Relaxed structures from a DFT study of interstitial O near the interface of SiO2 on the polar faces of Al0.25Ga0.75N

They can include metastable forms and reference structures, such as a clean host or a free molecule. Learned potentials proposed many of the starting structures, and made any amorphous part.

A periodic cell (Al20Ga59H6N75O74Si33, charge -2), relaxed in r2SCAN:
267
Lattice="11.4786 0 0 -0.4415 11.4701 0 0.8757 -0.6175 24.9292" pbc="T T T"
N 8.49 7.135 0.509
N 2.259 8.802 0.5
N 4.589 11.025 0.589
N 9.384 4.123 0.71
N 0.137 6.418 0.734
N 5.407 7.883 0.713
N 6.226 4.865 0.772
N 3.269 5.691 0.756
N 1.885 0.432 0.887
N 10.362 1.106 0.948
N 7.207 1.872 0.883
N 1.014 3.379 0.867
N 10.716 9.537 0.875
N 7.761 10.288 0.861
N 4.114 2.669 0.961
Ga 10.275 7.687 1.248
Ga 4.064 9.259 1.202
Al 1.026 10.066 1.248
Ga 6.761 0.045 1.324
Ga 3.737 0.82 1.319
Ga 8.014 5.379 1.265
Ga 1.895 7.016 1.284
Ga 7.199 8.477 1.305
Ga 8.996 2.357 1.413
Ga 2.769 3.949 1.439
Ga 11.134 4.678 1.351
Al 4.998 6.144 1.392
Al 9.458 10.83 1.442
Al 0.581 1.641 1.465
Ga 5.892 3.139 1.505
N 10.262 7.703 3.235
N 4.094 9.204 3.232
N 1.084 9.977 3.199
N 6.759 0.067 3.299
N 3.718 0.838 3.302
N 0.613 1.632 3.334
N 11.156 4.672 3.303
N 8.022 5.43 3.261
N 4.992 6.196 3.298
N 1.956 6.994 3.282
N 7.147 8.461 3.268
N 9.428 10.779 3.322
N 8.959 2.386 3.362
N 5.896 3.186 3.424
N 2.795 3.978 3.378
Ga 1.937 0.311 3.874
Ga 10.312 1.106 3.931
Ga 9.378 4.192 3.931
Al 6.307 4.958 3.927
Al 3.248 5.733 3.917
Ga 0.152 6.466 3.884
Ga 8.502 7.206 3.901
Al 5.409 7.971 3.867
Al 2.366 8.751 3.876
Ga 10.774 9.489 3.86
Ga 7.644 10.255 3.911
Ga 4.562 10.997 3.914
Ga 7.195 1.848 3.966
Ga 4.11 2.635 3.953
Ga 1.018 3.42 3.956
N 1.931 0.33 5.829
N 6.318 4.963 5.827
N 3.225 5.747 5.823
N 5.406 8.015 5.787
N 2.396 8.731 5.814
N 10.769 9.503 5.816
N 10.313 1.102 5.87
N 7.184 1.826 5.909
N 4.107 2.64 5.897
N 0.987 3.435 5.891
N 9.435 4.204 5.883
N 0.179 6.44 5.864
N 8.516 7.235 5.859
N 7.614 10.298 5.878
N 4.592 10.995 5.891
Al 1.921 6.977 6.425
Ga 9.425 10.769 6.446
Al 6.758 0.075 6.484
Ga 3.693 0.828 6.479
Ga 0.611 1.611 6.475
Ga 8.975 2.386 6.457
Ga 5.892 3.176 6.491
Ga 2.774 3.952 6.461
Al 11.176 4.689 6.46
Ga 8.073 5.453 6.522
Ga 5.003 6.238 6.509
Ga 10.298 7.735 6.462
Ga 7.166 8.496 6.499
Al 4.132 9.244 6.454
Ga 1.05 10.021 6.458
N 11.182 4.665 8.346
N 1.93 6.959 8.329
N 6.759 0.101 8.381
N 3.671 0.88 8.438
N 0.651 1.572 8.422
N 8.979 2.38 8.378
N 5.865 3.225 8.448
N 2.809 3.918 8.398
N 10.277 7.767 8.412
N 4.176 9.224 8.373
N 1.067 10.087 8.428
N 9.44 10.762 8.385
N 8.034 5.437 8.477
N 5.058 6.242 8.51
N 7.13 8.474 8.468
Al 4.114 2.672 8.94
Ga 0.122 6.463 8.949
Ga 2.379 8.754 8.936
Ga 10.31 1.095 8.976
Ga 7.209 1.904 9.02
Ga 1.032 3.388 9.039
Ga 9.417 4.161 9.024
Ga 3.271 5.684 9.047
Ga 7.661 10.276 8.998
Ga 4.559 11.035 9.032
Al 1.957 0.361 9.052
Al 6.319 4.95 9.143
Ga 8.516 7.236 9.106
Ga 10.779 9.533 9.084
Al 5.42 8.004 9.164
N 4.087 2.73 10.774
N 10.308 1.117 10.88
N 9.44 4.101 10.937
N 0.159 6.492 10.871
N 2.367 8.687 10.875
N 7.702 10.288 10.911
N 1.993 0.386 10.999
N 7.264 1.916 10.966
N 0.998 3.312 10.983
N 3.206 5.723 11.036
N 8.542 7.241 11.044
N 4.536 11.023 11.022
N 6.323 4.938 11.104
N 10.831 9.576 11.082
Al 1.877 6.955 11.225
N 5.347 8.078 11.162
Ga 6.801 0.112 11.507
Ga 3.805 1.004 11.508
Ga 11.205 4.676 11.529
Ga 9.439 10.83 11.547
Al 0.56 1.544 11.555
Al 9.027 2.365 11.557
Ga 5.829 3.089 11.571
Ga 1.183 10.051 11.609
Ga 2.754 3.889 11.663
Ga 8.172 5.409 11.671
Ga 10.333 7.741 11.749
Ga 7.226 8.54 11.683
Al 3.947 9.34 11.69
Ga 4.978 6.215 11.832
O 5.105 2.019 13.014
O 2.7 9.763 13.13
O 11.741 0.991 13.182
O 9.315 2.131 13.249
H 2.798 3.774 13.18
O 6.989 -0.075 13.268
O 11.43 5.159 13.26
H 10.532 7.848 13.263
O 8.744 5.29 13.374
O 7.582 8.91 13.443
O 4.996 6.013 13.657
O 9.135 11.04 13.706
Si 10.321 1.097 13.959
Si 7.553 10.407 14.023
Si 10.127 5.253 14.199
Si 5.251 2.335 14.62
O 3.316 7.707 14.599
O 6.421 3.483 14.733
Si 3.059 9.293 14.711
O 4.464 10.059 14.879
Si 4.152 6.362 14.998
O 3.772 2.744 15.13
O 10.192 3.99 15.194
O 10.153 6.548 15.2
O 3.004 5.237 15.283
O 5.71 1.064 15.469
O 10.641 1.458 15.495
O 6.992 10.498 15.539
O 1.182 3.226 15.679
Si 5.445 10.971 15.803
Si 2.717 3.741 15.851
O 7.79 5.636 15.869
O 1.973 9.543 15.871
Si 11.093 2.954 16.015
Si 7.141 4.132 16.052
Si 8.995 6.686 16.312
O 5.033 6.612 16.369
O 8.721 8.285 16.539
O 8.153 3.06 16.721
O 11.014 9.649 16.658
O 5.923 4.308 17.101
Si 1.049 9.346 17.233
O 4.955 10.726 17.285
O 2.997 3.716 17.414
Si 9.571 9.406 17.379
O 10.634 3.079 17.569
O 8.688 10.746 17.63
Si 5.566 5.776 17.708
O 9.477 6.167 17.764
O 1.105 7.856 17.903
Si 9.072 2.98 18.07
O 1.513 10.424 18.338
O 6.926 6.26 18.483
O 4.37 5.555 18.745
Si 5.392 -0.243 18.829
O 8.887 1.593 18.84
Si 3.089 4.565 18.778
O 4.753 1.276 18.938
O 1.774 5.479 18.93
Si 8.424 5.782 18.944
O 9.985 8.939 18.875
Si 8.529 0.025 18.968
O 8.586 4.164 19.078
O 6.963 -0.122 19.182
Si 1.427 7.03 19.31
O 4.041 10.238 19.64
O 3.258 3.407 19.878
Si 1.5 10.835 19.947
O 2.409 0.923 20.086
Si 3.723 1.865 20.055
O 2.641 7.691 20.059
Si 10.088 9.861 20.227
O 8.902 6.495 20.302
O 11.572 6.837 20.267
O 8.807 10.842 20.266
O 11.37 10.814 20.3
O 5.12 8.217 20.515
Si 3.685 8.884 20.705
O 2.191 9.88 21.012
Si 10.203 7.113 21.056
O 10.059 8.7 21.344
O 4.53 1.955 21.461
O 5.846 -0.262 22.058
O 3.708 8.704 22.498
Si 5.303 1.139 22.585
O 10.112 6.409 22.562
O 6.291 8.59 23.246
O 5.303 4.073 23.314
O 11.48 4.237 23.326
O 1.465 7.321 23.308
O 6.485 1.885 23.431
O 10.186 1.881 23.408
O 8.774 4.061 23.404
O 2.729 4.694 23.379
O 7.424 6.196 23.428
O 1.545 0.896 23.531
Ga 5.972 10.3 23.476
O 4.722 6.529 23.558
O 8.807 8.288 23.601
Si 2.618 8.398 23.582
O 10.314 10.334 23.645
O 7.725 10.873 23.615
O 4.123 0.613 23.678
Ga 7.01 3.68 23.746
Ga 1.165 5.571 23.689
Si 8.977 6.702 23.681
Si 10.201 3.425 23.819
Si 6.164 7.174 23.843
O 1.862 9.845 23.839
Ga 11.283 0.562 23.881
Si 4.189 5.035 23.875
Si 2.709 -0.066 24.036
Si 8.841 9.824 24.008
H 8.035 1.232 24.785
H 1.918 2.751 24.771
H 11.534 9.006 24.782
H 5.083 2.099 24.875

A periodic cell (Al20Ga59H6N75O74Si33, charge +1, net moment 1 μB), relaxed in r2SCAN:
267
Lattice="11.4786 0 0 -0.4415 11.4701 0 0.8757 -0.6175 24.9292" pbc="T T T"
N 8.502 7.18 0.469
N 4.642 11.054 0.648
N 9.438 4.138 0.663
N 6.264 4.888 0.748
N 0.188 6.419 0.731
N 5.424 7.917 0.72
N 2.342 8.757 0.67
N 1.931 0.295 0.798
N 1.077 3.338 0.816
N 3.309 5.695 0.759
N 10.809 9.536 0.834
N 10.428 1.097 0.88
N 7.263 1.892 0.862
N 7.796 10.312 0.856
N 4.173 2.66 0.979
Ga 8.065 5.39 1.248
Ga 10.311 7.688 1.249
Ga 11.187 4.653 1.341
Ga 7.246 8.501 1.335
Ga 4.137 9.296 1.341
Ga 6.821 0.084 1.39
Ga 3.763 0.818 1.368
Al 0.654 1.583 1.415
Ga 9.067 2.364 1.382
Ga 2.819 3.925 1.45
Al 5.046 6.149 1.416
Ga 1.924 6.968 1.405
Al 1.085 10.003 1.387
Al 9.519 10.828 1.418
Ga 5.951 3.156 1.505
N 8.064 5.433 3.235
N 10.298 7.703 3.22
N 6.801 0.077 3.325
N 3.743 0.833 3.317
N 0.668 1.612 3.285
N 9.013 2.381 3.327
N 11.202 4.662 3.28
N 5.03 6.202 3.303
N 1.991 6.98 3.34
N 7.182 8.468 3.273
N 4.139 9.213 3.296
N 1.121 9.963 3.265
N 9.474 10.775 3.295
N 5.942 3.191 3.416
N 2.835 3.976 3.372
Ga 1.97 0.313 3.924
Ga 10.361 1.103 3.926
Ga 9.419 4.185 3.925
Al 6.351 4.959 3.938
Ga 0.171 6.45 3.916
Ga 8.539 7.202 3.911
Al 5.456 7.968 3.914
Al 2.406 8.74 3.946
Ga 10.792 9.483 3.898
Ga 7.693 10.262 3.934
Ga 7.249 1.865 3.98
Ga 4.155 2.638 3.968
Ga 1.056 3.403 3.953
Al 3.291 5.718 3.956
Ga 4.605 11.015 3.967
N 6.351 4.962 5.827
N 3.258 5.739 5.843
N 5.439 8.012 5.81
N 10.792 9.499 5.833
N 1.956 0.33 5.852
N 10.345 1.1 5.859
N 7.219 1.829 5.91
N 4.139 2.638 5.9
N 1.013 3.427 5.88
N 9.464 4.201 5.87
N 0.2 6.435 5.873
N 8.546 7.232 5.858
N 2.425 8.726 5.852
N 7.648 10.298 5.885
N 4.622 11 5.915
Al 6.792 0.08 6.503
Ga 3.719 0.832 6.508
Ga 0.633 1.613 6.499
Ga 9.008 2.386 6.468
Ga 5.924 3.177 6.506
Ga 2.798 3.942 6.478
Al 11.201 4.679 6.472
Ga 8.104 5.449 6.533
Ga 5.037 6.231 6.534
Al 1.946 6.966 6.451
Ga 10.321 7.731 6.487
Ga 7.202 8.495 6.52
Al 4.165 9.243 6.485
Ga 1.072 10.021 6.489
Ga 9.454 10.773 6.47
N 1.943 6.952 8.344
N 6.779 0.101 8.394
N 0.665 1.573 8.435
N 8.999 2.379 8.384
N 2.821 3.912 8.405
N 11.199 4.659 8.352
N 10.296 7.765 8.426
N 4.196 9.226 8.389
N 1.083 10.089 8.444
N 9.46 10.764 8.4
N 3.686 0.88 8.452
N 5.882 3.223 8.454
N 8.053 5.436 8.482
N 5.077 6.239 8.517
N 7.154 8.474 8.478
Ga 2.396 8.752 8.939
Ga 10.326 1.097 8.998
Ga 7.227 1.905 9.034
Al 4.13 2.672 8.952
Ga 9.434 4.159 9.04
Ga 0.133 6.454 8.966
Ga 7.679 10.277 9.018
Ga 4.577 11.039 9.044
Al 1.971 0.364 9.075
Ga 1.044 3.386 9.063
Ga 3.288 5.678 9.052
Ga 8.535 7.233 9.121
Ga 10.796 9.532 9.103
Al 6.336 4.947 9.152
Al 5.44 8.003 9.171
N 4.091 2.732 10.782
N 10.312 1.118 10.899
N 9.442 4.103 10.95
N 0.165 6.486 10.887
N 2.373 8.682 10.868
N 7.708 10.288 10.93
N 1.999 0.391 11.02
N 7.265 1.915 10.979
N 1 3.311 11.006
N 3.213 5.721 11.031
N 4.538 11.025 11.029
N 6.321 4.938 11.113
N 8.552 7.239 11.056
N 10.842 9.577 11.097
Al 1.885 6.952 11.207
N 5.355 8.079 11.157
Ga 6.804 0.112 11.518
Ga 3.811 1.008 11.518
Al 0.56 1.541 11.588
Al 9.027 2.368 11.572
Ga 5.829 3.086 11.573
Ga 11.205 4.674 11.55
Ga 1.192 10.05 11.612
Ga 9.447 10.829 11.557
Ga 2.76 3.893 11.665
Ga 8.167 5.408 11.675
Ga 7.233 8.534 11.689
Al 3.953 9.336 11.659
Ga 4.976 6.22 11.821
Ga 10.343 7.739 11.764
O 5.076 1.987 13.014
O 2.61 9.764 13.104
O 11.715 0.97 13.21
H 2.81 3.799 13.183
O 6.943 -0.087 13.285
O 9.297 2.13 13.265
O 11.372 5.162 13.286
H 10.547 7.86 13.277
O 8.672 5.275 13.396
O 7.557 8.896 13.455
O 4.93 6.096 13.652
O 9.095 11.034 13.74
Si 10.29 1.086 13.976
Si 7.516 10.393 14.025
Si 10.061 5.26 14.207
Si 5.191 2.316 14.614
O 6.342 3.48 14.745
O 3.193 7.733 14.673
Si 2.943 9.32 14.68
O 4.349 10.086 14.845
Si 4.073 6.392 14.984
O 3.704 2.72 15.108
O 10.119 4.016 15.23
O 10.061 6.571 15.199
O 2.95 5.24 15.258
O 5.647 1.064 15.505
O 10.592 1.466 15.517
O 6.904 10.459 15.533
O 1.118 3.239 15.669
Si 2.655 3.739 15.797
O 1.82 9.633 15.809
Si 5.368 10.956 15.754
O 7.691 5.637 15.895
Si 11.032 2.968 16.014
Si 7.071 4.119 16.056
Si 8.89 6.71 16.285
O 4.958 6.614 16.367
O 8.575 8.309 16.499
O 10.807 9.787 16.59
O 8.087 3.053 16.731
O 5.861 4.291 17.131
Si 0.835 9.428 17.098
O 4.856 10.657 17.245
Si 9.379 9.464 17.317
O 2.957 3.719 17.368
O 10.585 3.1 17.58
O 8.491 10.792 17.615
Si 5.487 5.767 17.68
O 0.822 7.9 17.71
O 9.375 6.236 17.761
Si 9.024 3.009 18.065
O 1.325 10.458 18.285
O 6.808 6.288 18.521
Si 2.994 4.595 18.7
O 4.269 5.601 18.73
Si 5.295 -0.285 18.753
O 1.659 5.519 18.799
O 9.819 8.987 18.812
Si 8.383 0.104 18.943
O 4.392 1.048 18.948
O 8.853 1.633 18.876
Si 8.33 5.805 18.923
O 6.799 0.076 19.141
O 8.515 4.198 19.061
Si 1.192 7.044 19.055
O 2.499 7.829 19.611
O 4.317 9.891 19.593
Si 1.588 -0.431 19.809
O 3.149 3.454 19.829
O 2.088 1.081 20.042
Si 3.504 1.892 20.03
O 11.491 6.939 20.189
Si 9.846 9.883 20.171
O 8.538 10.81 20.248
O 11.089 10.909 20.239
O 8.809 6.516 20.293
Si 3.166 9.081 20.328
O 2.024 10.094 20.819
Si 10.108 7.158 21.011
O 4.755 7.494 21.143
O 9.935 8.743 21.294
O 4.375 1.934 21.391
O 3.843 8.296 21.712
O 5.766 -0.208 22.136
O 10.07 6.522 22.543
Si 5.229 1.242 22.553
O 5.444 4.537 23.227
O 5.951 8.685 23.243
O 1.613 0.297 23.302
O 10.405 1.924 23.34
O 6.384 2.094 23.31
O 11.485 4.365 23.261
O 1.805 7.319 23.308
O 8.817 4.077 23.371
O 2.766 4.663 23.367
O 7.35 6.287 23.397
O 3.007 9.708 23.528
O 8.171 -0.546 23.594
O 8.591 8.345 23.567
O 10.301 10.289 23.611
Ga 5.973 10.445 23.597
O 4.106 0.839 23.72
Ga 7.036 3.8 23.723
Ga 1.226 5.598 23.712
O 4.449 6.819 23.694
Si 8.931 6.774 23.667
Ga 11.375 0.501 23.829
Si 10.267 3.461 23.774
Si 3.117 8.09 23.796
Si 4.166 5.119 23.919
Si 6.135 7.283 23.898
Si 2.941 -0.256 23.962
Si 8.826 9.859 24.015
H 2.016 2.767 24.723
H 11.642 8.998 24.74
H 8.095 1.234 24.767
H 5.116 2.058 24.892

A periodic cell (Al20Ga59H6N75O74Si33, charge +1, net moment 1 μB), relaxed in r2SCAN:
267
Lattice="11.4786 0 0 -0.4415 11.4701 0 0.8757 -0.6175 24.9292" pbc="T T T"
N 8.494 7.152 0.504
N 2.28 8.819 0.476
N 4.622 11.037 0.601
N 9.402 4.134 0.701
N 3.292 5.695 0.742
N 0.156 6.423 0.723
N 5.418 7.915 0.697
N 6.24 4.876 0.761
N 1.883 0.398 0.877
N 10.374 1.109 0.943
N 7.224 1.882 0.88
N 1.032 3.375 0.865
N 10.748 9.544 0.869
N 7.785 10.303 0.858
N 4.129 2.672 0.956
Ga 10.29 7.691 1.249
Ga 4.088 9.277 1.234
Ga 3.744 0.825 1.325
Ga 8.034 5.386 1.271
Ga 1.912 7.008 1.291
Ga 7.221 8.494 1.319
Al 1.042 10.054 1.311
Ga 6.795 0.062 1.365
Ga 9.015 2.369 1.419
Ga 2.784 3.951 1.444
Ga 11.152 4.678 1.357
Al 5.019 6.157 1.393
Al 0.593 1.637 1.47
Ga 5.907 3.149 1.508
Al 9.482 10.836 1.456
N 10.278 7.707 3.231
N 4.108 9.212 3.236
N 1.103 9.973 3.223
N 6.777 0.073 3.316
N 3.73 0.84 3.298
N 0.63 1.63 3.336
N 11.173 4.676 3.304
N 8.039 5.435 3.259
N 5.01 6.205 3.293
N 1.974 7 3.275
N 7.163 8.47 3.271
N 9.447 10.782 3.33
N 8.978 2.39 3.365
N 5.912 3.191 3.421
N 2.812 3.982 3.377
Ga 1.953 0.317 3.894
Ga 10.329 1.11 3.945
Ga 9.396 4.195 3.938
Al 6.323 4.962 3.932
Al 3.266 5.736 3.921
Ga 0.166 6.468 3.89
Ga 8.518 7.209 3.906
Al 5.428 7.975 3.879
Al 2.385 8.748 3.898
Ga 10.784 9.488 3.879
Ga 7.664 10.259 3.93
Ga 4.577 11.007 3.93
Ga 7.213 1.859 3.978
Ga 4.126 2.639 3.957
Ga 1.034 3.421 3.961
N 1.945 0.332 5.84
N 6.332 4.964 5.83
N 3.239 5.749 5.826
N 5.421 8.019 5.793
N 2.411 8.732 5.827
N 10.783 9.505 5.83
N 10.327 1.104 5.882
N 7.199 1.829 5.917
N 4.121 2.64 5.899
N 1.001 3.436 5.895
N 9.449 4.205 5.888
N 0.193 6.444 5.868
N 8.531 7.238 5.864
N 7.631 10.3 5.891
N 4.606 10.999 5.899
Al 1.935 6.977 6.434
Al 6.772 0.078 6.494
Ga 3.708 0.832 6.49
Ga 0.625 1.614 6.486
Ga 8.988 2.389 6.468
Ga 5.905 3.177 6.497
Ga 2.789 3.951 6.464
Al 11.191 4.69 6.465
Ga 8.087 5.454 6.524
Ga 5.018 6.24 6.512
Ga 10.312 7.736 6.47
Ga 7.182 8.498 6.507
Al 4.148 9.247 6.465
Ga 1.065 10.024 6.47
Ga 9.439 10.771 6.462
N 1.94 6.959 8.34
N 6.773 0.1 8.394
N 3.684 0.881 8.447
N 0.661 1.573 8.432
N 8.99 2.38 8.392
N 2.821 3.916 8.403
N 11.194 4.667 8.355
N 10.289 7.771 8.425
N 4.19 9.226 8.382
N 1.079 10.091 8.44
N 9.453 10.763 8.403
N 5.877 3.221 8.454
N 8.047 5.44 8.482
N 5.071 6.242 8.512
N 7.145 8.476 8.478
Al 4.128 2.67 8.949
Ga 0.135 6.462 8.95
Ga 2.393 8.758 8.937
Ga 10.324 1.098 8.99
Ga 7.219 1.903 9.033
Ga 1.045 3.386 9.043
Ga 9.428 4.162 9.027
Ga 3.285 5.681 9.043
Ga 7.673 10.278 9.016
Ga 4.571 11.038 9.04
Al 1.97 0.366 9.064
Al 6.329 4.945 9.139
Ga 8.528 7.236 9.108
Ga 10.795 9.537 9.094
Al 5.432 8.003 9.165
N 4.093 2.732 10.787
N 10.314 1.118 10.895
N 9.452 4.1 10.946
N 0.163 6.499 10.88
N 2.375 8.689 10.875
N 7.711 10.288 10.933
N 2.005 0.394 11.014
N 7.268 1.914 10.983
N 1 3.313 10.991
N 3.214 5.721 11.033
N 4.545 11.024 11.029
N 6.33 4.929 11.102
N 8.548 7.244 11.056
N 10.846 9.586 11.106
Al 1.89 6.958 11.208
N 5.357 8.077 11.162
Ga 6.803 0.112 11.53
Ga 3.818 1.004 11.525
Ga 11.216 4.678 11.528
Al 0.565 1.542 11.577
Al 9.028 2.363 11.577
Ga 5.832 3.082 11.585
Ga 1.204 10.06 11.613
Ga 9.443 10.834 11.572
Ga 2.762 3.894 11.658
Ga 8.16 5.412 11.664
Ga 10.34 7.743 11.74
Ga 7.226 8.543 11.701
Al 3.957 9.34 11.676
Ga 4.986 6.215 11.814
O 5.088 1.974 13.026
O 2.675 9.784 13.116
O 11.734 0.967 13.197
H 2.776 3.777 13.182
O 6.973 -0.074 13.296
O 9.323 2.135 13.267
O 11.414 5.16 13.263
H 10.509 7.865 13.269
O 8.727 5.25 13.372
O 7.566 8.909 13.464
O 5.011 6 13.633
O 9.118 11.038 13.738
Si 10.318 1.09 13.978
Si 7.535 10.406 14.05
Si 10.116 5.244 14.2
O 3.305 7.701 14.544
Si 5.229 2.288 14.634
O 6.411 3.425 14.743
Si 3.033 9.283 14.678
O 4.431 10.042 14.886
Si 4.148 6.36 14.95
O 3.756 2.74 15.129
O 10.179 4.006 15.219
O 2.995 5.245 15.244
O 10.113 6.565 15.17
O 5.641 1.03 15.539
O 10.64 1.466 15.513
O 6.956 10.483 15.566
O 1.173 3.239 15.669
Si 2.705 3.756 15.819
O 1.939 9.514 15.839
Si 5.405 10.93 15.831
O 7.767 5.61 15.862
Si 11.092 2.962 16.02
Si 7.136 4.092 16.046
O 5.034 6.611 16.323
Si 8.955 6.688 16.286
O 8.669 8.288 16.511
O 10.971 9.648 16.642
O 8.153 3.036 16.728
O 5.922 4.291 17.107
Si 1.009 9.361 17.18
O 4.912 10.602 17.319
O 2.986 3.772 17.388
Si 9.521 9.403 17.35
O 10.644 3.107 17.578
Si 5.574 5.778 17.647
O 8.678 10.766 17.613
O 9.458 6.189 17.743
O 1.076 7.885 17.899
Si 9.085 2.995 18.069
O 1.495 10.473 18.268
O 6.904 6.296 18.467
O 4.371 5.637 18.71
Si 3.122 4.595 18.75
O 9.916 8.916 18.849
Si 5.426 -0.395 18.86
Si 8.538 0.06 18.943
O 8.932 1.613 18.862
Si 8.408 5.792 18.919
O 1.809 5.508 18.983
O 6.961 -0.043 19.133
O 4.561 0.967 19.065
O 8.565 4.181 19.059
Si 1.346 7.029 19.277
O 4.504 9.802 19.737
Si 1.793 -0.464 19.813
O 3.385 3.425 19.82
O 2.164 1.107 19.977
O 2.542 7.797 20.044
Si 3.613 1.846 20.06
Si 10.005 9.829 20.199
O 8.862 6.502 20.29
O 11.533 6.852 20.257
O 8.74 10.821 20.253
O 11.3 10.776 20.259
Si 3.444 8.998 20.706
O 4.75 7.647 20.803
O 2.305 10.199 20.824
Si 10.156 7.107 21.059
O 10.013 8.696 21.334
O 4.367 1.87 21.49
O 5.861 -0.264 22.09
O 3.642 8.719 22.358
Si 5.249 1.132 22.587
O 10.091 6.429 22.564
O 6.159 8.606 23.151
O 5.346 4.141 23.258
O 11.485 4.246 23.295
O 1.549 7.28 23.255
O 6.434 1.928 23.374
O 10.192 1.885 23.404
O 8.79 4.082 23.39
O 2.754 4.671 23.363
O 7.4 6.218 23.416
O 1.555 0.877 23.516
O 4.692 6.568 23.552
O 8.73 8.301 23.592
Si 2.652 8.368 23.614
Ga 6.024 10.338 23.557
O 10.345 10.323 23.629
O 7.765 10.883 23.585
O 4.141 0.581 23.711
Ga 7.035 3.728 23.744
Ga 1.189 5.541 23.696
Si 8.96 6.715 23.69
O 1.936 9.841 23.707
Si 10.214 3.432 23.811
Si 6.155 7.21 23.848
Ga 11.287 0.567 23.887
Si 4.201 5.045 23.873
Si 2.709 -0.08 24.043
Si 8.873 9.832 24.012
H 8.075 1.234 24.784
H 1.936 2.747 24.769
H 11.567 9.027 24.778
H 5.092 2.101 24.872
